Simulation summary

Ga6FeY2 in Fm-3m, #225 / DFT-r2SCAN / Fe local moment 2.37 Bohr magnetons
ordered MnFe2Ge0.5Si0.5 in P-4m2, #115 / DFT-r2SCAN / Mn local moment 2.91 Bohr magnetons / Ge local moment -0.12 Bohr magnetons / Si local moment -0.13 Bohr magnetons
Mn2FePt8 in C2/m / DFT-r2SCAN / Fe local moment 3.50 Bohr magnetons
PtPd3Ni2 in C2/m, #12 / DFT-r2SCAN / Pt local moment 0.40 Bohr magnetons